r2SCAN+rVV10 gives the polar Pca2₁ phase of ZrO2 with 12.5 cat.% Sb and compensating vacancies on 3.12% of O sites (relaxed lattice parameters and positions (zero stress), one Zr28Sb4O62 SQS, no configurational averaging) an effective coordination number of antimony of 4.6, an average bond length of Sb of 2.139 Å, an effective coordination number of zirconium of 6.4, an average bond length of Zr of 2.136 Å, an effective coordination number of oxygen of 3.2 and an average bond length of O of 2.136 Å.